First-principles data

Formula & System & Method & Remark & Quadrupole coupling C_Q of ¹⁷O [MHz] \\
\hline
a-InGaZnO$_4$ obtained at a quenching rate of 3 K ps⁻¹ & O atom (bonded to 1 In and 2 Ga; 3.07 Å from the defect) at an O vacancy holding one H (charge +1; as H on metal; the missing O was bonded to 1 Ga and 2 Zn; nearest metals Ga at 1.5 Å, Zn at 2.0 Å, Zn at 2.6 Å, Ga at 2.9 Å and Ga at 2.9 Å) & LAK on r2SCAN geometries & such values missed their lab check; a learned potential made the glass; includes a lasting rearrangement of the glass & 5.48 \\